Simulation summary

1. gas-phase dissociation AlH(iBu) → Al(iBu) + H: B2GP-PLYP-D3(BJ)//ωB97X-D3(BJ) (remark: not checked against measurements) bond dissociation energy at 0 K 2.01 eV
2. wurtzite Al0.67Sc0.33N with B on 12.5% of the cation sites, stress-free, one quasi-random Al26Sc16B6N48 cell: r²SCAN+rVV10 (remark: not checked against measurements) lattice constant a 3.239 Å, lattice constant c 4.891 Å